Calculated properties

When surface-bound atomic phosphorus on rhodium (111) (1.8 P atoms per nm², energetically preferred site) is calculated with rev-vdW-DF2, the greatest distance moved by a host atom is 0.11 Å and the deformation energy E_def of the host lattice is 0.16 eV. When N absorbed interstitially just under the (10-11) surface of Ru (N coverage 10.6 atoms/nm² (7 per cell), most weakly bound atom at its most stable site 2.15–4.3 Å below the surface, the rest staying adsorbed) is calculated with rev-vdW-DF2, the largest N-induced displacement of a host atom (all N atoms in the cell combined) is 0.31 Å and the host deformation energy E_def (per cell, all N atoms combined) is 2.18 eV. When the transition state for diffusion of N into the Si-terminated hexagonal MoSi2(10-11) surface (the most weakly bound atom of an adsorbed layer of 5.6 N atoms/nm² (4 per cell), with the others left on the surface, between its most stable site on the surface and that up to 2.15 Å deep) is calculated with rev-vdW-DF2 (remark: the layer reconstructs the surface, and other reconstructions may be lower; a whole plane shifted sideways, so it may depend on the slab's size; the saddle leads to a state with another adatom moved), the largest N-induced displacement of a host atom (all N atoms in the cell combined) is 0.95 Å and the host deformation energy E_def (per cell, all N atoms combined) is 2.63 eV.